Calculated properties

In3Al3Sb2As4 (P3m1) / DFT-r2SCAN / electron band mass 0.06 mₑ
Ag3SO4F (P-43m) / DFT-HSE06 / electron band mass 0.45 mₑ
Be2Cd2HgS5 (R3m) / DFT-r2SCAN / electron band mass 0.21 mₑ
SrY2O4 (Cmcm) / DFT-r2SCAN / electron band mass 0.72 mₑ
Mg2ZnCd3Se2Te4 (C2) / DFT-r2SCAN / electron band mass 0.14 mₑ
ordered ZnS0.2Te0.8 (I-4) / DFT-HSE06 / electron band mass 0.13 mₑ
Sn2CdO2Cl2 (C2/m) / r2SCAN+rVV10 / electron band mass 0.48 mₑ
Cu2ZnSiS2Se2 (Fmm2) / OFR2 / electron band mass 0.16 mₑ
LiGeNO (Pmmn) / BLYP / electron band mass 0.24 mₑ
Rb2ScInI4Br2 (P-1) / DFT-r2SCAN (remark: doubtful) / electron band mass 1.16 mₑ
SrSnPbTe3 (Imm2) / DFT-PBEsol / electron band mass 0.13 mₑ
MgCuGaSe3 (Cm) / DFT-PBEsol (remark: doubtful: the gap is so narrow that the bands may be inverted) / electron band mass 0.07 mₑ